Simulation summary

CNb2 [#164]
functional: DFT (r2SCAN)
mean atomic volume: 14.1 A^3/atom

Se2Tb [#14]
functional: DFT (r2SCAN)
remark: 4f moments left out
magnetization M: 0.00 Bohr magnetons per atom

BCl15Li2Zr6 [#139]
functional: r2SCAN+rVV10
magnetization M: 0.00 Bohr magnetons per atom

AsGaSc2 [#63], (100) facet
functional: DFT (r2SCAN)
r2SCAN-calculated energy of nondissociative adsorption of H2: -0.27 eV

CoMoO6Se [#18]
functional: r2SCAN+U+rVV10
magnetization M: 0.00 Bohr magnetons per atom

Ir3Mg [#44], (010) facet
functional: DFT (r2SCAN)
specific surface energy: 2.28 J/m²

Ge2Ni6Sc3 [#229], (110) facet
functional: DFT (r2SCAN)
r2SCAN-calculated energy of nondissociative adsorption of H2: -0.21 eV

Al35As18P18Si [#6]
functional: r2SCANh
mean atomic volume: 21.5 A^3/atom

chalcopyrite BeP2Sn, (110) facet
functional: RPBE
adsorption energy of atomic oxygen at the GGA-RPBE level: 0.06 eV
adsorption energy of atomic sulfur at the GGA-RPBE level: -0.33 eV
RPBE adsorption energy difference E_ads(O) − E_ads(S): 0.388 eV

N4NaZr3 [#65], (021) facet
functional: DFT (r2SCAN)
remark: on (021), with the saddle 0.33 eV below the gas
r²SCAN barrier height Eb for dissociative chemisorption of gaseous NH3: 0.00 eV

NbSSe [#62]
functional: r2SCAN+D4
mean atomic volume: 21.4 A^3/atom

NiSc [#221]
functional: DFT (r2SCAN)
mass per unit volume: 5.53 g/cm^3
cohesive energy: 4.81 eV per atom
DOS at EF: 0.654 per eV per atom